{"formula": "Mg1 Sc5 Zn3", "sg": "P6_3/mcm", "xc": "r²SCAN", "modulus of the zinc nuclear quadrupole coupling e²Qq/h [MHz]": 7.54, "maximum zinc nuclear quadrupole resonance (NQR) frequency [MHz]": 2.00}
{"formula": "RbCdPuTe3", "sg": "Cmcm", "xc": "r2SCAN+rVV10", "volume [Å³/atom]": 36.0}
{"formula": "Rb2VSe3", "sg": "C2/m", "xc": "r2SCAN+rVV10 shifted to the HSE06 gap", "zero-frequency electronic refractive index": 2.13, "optical dielectric constant": 4.53, "real refractive index (589 nm)": 2.29, "optical anisotropy Δn in the long-wavelength limit": 0.265, "Δn at 589 nm": 0.392, "optical absorption edge at 1 μm⁻¹ (direct transitions only) [eV]": 2.40}
{"formula": "C3 In1 Nb4", "sg": "P6_3/mmc", "xc": "r²SCAN", "plasma energy [eV]": 3.01, "Fermi velocity vF (rms) [×10⁵ m/s]": 4.13, "ρ0 × λ [×10⁻¹⁶ Ω m²]": 24.2, "smallest principal plasma frequency [eV]": 1.87, "largest intraband plasma frequency [eV]": 3.44, "ρ0λ along the best axis [×10⁻¹⁶ Ω m²]": 19.0}
{"formula": "Cl3 O1 Pt1", "sg": "P2/c", "xc": "r2SCAN+rVV10", "ΔEf [eV per atom]": -0.47}
{"formula": "Cu1 Mn1 S4 Ti1", "sg": "Imma", "xc": "r²SCAN", "average partial charge on copper by Bader partitioning [e]": 0.63, "average partial charge on manganese by Bader partitioning [e]": 1.33, "average partial charge on titanium by Bader partitioning [e]": 1.84, "average partial charge on sulfur by Bader partitioning [e]": -0.95}
{"formula": "Ba2SnOF6", "sg": "Cc", "xc": "r²SCAN", "energy above the ground-state hull [meV per atom]": 4, "atomisation energy per atom [eV per atom]": 5.05, "ρ [g cm⁻³]": 5.43, "formation energy E_f calculated with spin–orbit coupling (SOC) [eV per atom]": -3.505}
{"formula": "LaTmO3", "sg": "Pnma", "xc": "r²SCAN", "conduction-band density-of-states effective mass [mₑ]": 3.4, "effective density of states in the conduction band at 300 K [cm⁻³]": 1.6e+20, "energy distance from the lowest conduction band to the next [eV]": 0.11, "hole effective mass mh* [mₑ]": 2.8, "density-of-states mass md* for holes [mₑ]": 6.9, "effective density of states at the valence band edge at 300 K [cm⁻³]": 4.6e+20}
{"formula": "Rb3YSc2Te6", "sg": "C2/m", "xc": "r2SCAN shifted to the HSE06 gap with spin–orbit coupling", "zero-frequency electronic refractive index": 2.54, "optical dielectric constant": 6.44, "real refractive index (589 nm)": 3.00, "optical anisotropy Δn in the long-wavelength limit": 0.201, "Δn at 589 nm": 0.519, "optical absorption edge at 1 μm⁻¹ (direct transitions only) [eV]": 2.16}
{"formula": "Mn2TiSe6", "sg": "C2/m", "xc": "r2SCAN+rVV10", "modulus of the titanium nuclear quadrupole coupling e²Qq/h [MHz]": 11.0, "maximum titanium nuclear quadrupole resonance (NQR) frequency [MHz]": 2.36}
{"formula": "Ga1 Mg5", "sg": "P-6m2", "xc": "r²SCAN", "Ga 4s projected DOS at the Fermi level (states/eV per Ga atom)": 0.10, "Ga 4p projected DOS at the Fermi level (states/eV per Ga atom)": 0.33}
{"formula": "I2 Se1 Te1", "sg": "Cm", "xc": "r2SCAN shifted to the HSE06 gap with spin–orbit coupling", "theoretical excess of the optical onset over the energy gap [eV]": 0.39, "optical absorption edge at 10 μm⁻¹ (direct transitions only) [eV]": 1.56, "direct optical absorption coefficient α at λ = 589 nm [per μm]": 33, "ideal PCE at 0.5 μm absorber thickness (direct transitions only) [%]": 12.1}